DFT results

We ran DFT (r2SCAN) on the (10-10) surface of LaPdIn (P-62m) (13.1 Å film) and found that its mean density of states in a window of roughly ±0.2 eV centred on EF is 0.749 states/eV per atom.

When TiVZn4 (P4/mmm) is calculated with hybrid DFT (HSE06), the mean density of states in a window of roughly ±0.2 eV centred on EF is 0.406 states/eV per atom.

When the (001) surface plane of Rb (I4/mmm) (10.7 Å film) is calculated with DFT (r2SCAN) (remark: doubtful), the mean density of states in a window of roughly ±0.2 eV centred on EF is 1.102 states/eV per atom.

When the (110) surface plane of IrRh3 (Pmmm) (6.6 Å film) is calculated with r2SCAN+SOC, the mean density of states in a window of roughly ±0.2 eV centred on EF is 1.469 states/eV per atom.

When the (010) surface of Ca2AlSi (Amm2) (19.9 Å film) is calculated with SG4, the mean density of states in a window of roughly ±0.2 eV centred on EF is 0.454 states/eV per atom.

When the (101) surface plane of Ru2CoAl3 (P4/mmm) (11.1 Å film) is calculated with HISS (remark: doubtful: the cells may be in different spin or electronic states, so their differences needn't come from the stated change), the mean density of states in a window of roughly ±0.2 eV centred on EF is 0.315 states/eV per atom.

We ran WC on the (100) surface plane of TiCu3 (Pmmn) (8.5 Å film) and found that its mean density of states in a window of roughly ±0.2 eV centred on EF is 0.804 states/eV per atom.

When the (010) surface plane of CeRuSn (C2/m) (9.5 Å film) is calculated with DFT (r2SCAN), the mean density of states in a window of roughly ±0.2 eV centred on EF is 0.972 states/eV per atom.

When Sc4Ru3Fe (I4/mmm) is calculated with hybrid DFT (HSE06), the mean density of states in a window of roughly ±0.2 eV centred on EF is 0.453 states/eV per atom, the spin polarization near the Fermi level is -6.68 % and the max. atomic spin moment ms is 3.087 μB.

When a slab model of the (110) surface of Ru2CoCuAl4 (about 8 Å thick, with Ni for the outermost Al) is calculated with DFT (r2SCAN), the mean density of states in a window of roughly ±0.2 eV centred on EF is 0.742 states/eV per atom, the spin polarization near the Fermi level is -29.46 % and the max. atomic spin moment ms is 1.936 μB.

When the (11-20) surface plane of Ta2BP (P63/mmc) (6.6 Å film) is calculated with DFT (PBEsol), the mean density of states in a window of roughly ±0.2 eV centred on EF is 0.606 states/eV per atom.

When the (100) surface plane of MnRh2Sb (I4/mmm) (4.1 Å film) is calculated with DFT (r2SCAN), the mean density of states in a window of roughly ±0.2 eV centred on EF is 0.579 states/eV per atom, the spin polarization near the Fermi level is 11.01 % and the max. atomic spin moment ms is 4.362 μB.

When Pt3Bi4Te2 (P31m) is calculated with hybrid DFT (HSE06), the mean density of states in a window of roughly ±0.2 eV centred on EF is 0.318 states/eV per atom.

We ran hybrid DFT (HSE06) on Sc4Rh2CoPd (R-3m) and found that its mean density of states in a window of roughly ±0.2 eV centred on EF is 0.502 states/eV per atom.

We ran optPBE-vdW on MgYPd4Sn2 (R-3m) and found that its mean density of states in a window of roughly ±0.2 eV centred on EF is 0.407 states/eV per atom.

We ran r2SCAN+SOC on the (11-20) surface plane of HfTiInN (P-3m1) (7.9 Å film) (remark: doubtful) and found that its mean density of states in a window of roughly ±0.2 eV centred on EF is 0.553 states/eV per atom.